1. Fe3NiB4 [Imm2], +2.4% biaxial strain in the (010) plane, other dimensions held: DFT-PBEsol density of states within about 0.2 eV of the Fermi energy 0.550 states/eV per atom, spin polarization around the Fermi energy -56.53 %, maximum local spin moment 1.470 Bohr magnetons, energy difference ΔE with respect to the unstrained lattice 18.34 meV atom⁻¹, average in-plane stress (tensile positive) 14.98 GPa
2. AuInTe2 [P3m1]: DFT-PBEsol average volume per atom 32.7 A^3/atom
3. Zn2SeTe [R3m], +1.5% biaxial strain in the (0001) plane: DFT-PBEsol lowest zone-center optical phonon frequency (negative if imaginary) 44.54 cm⁻¹
4. Co2RuO4 [Imma]: DFT-PBE average volume per atom 10.2 A^3/atom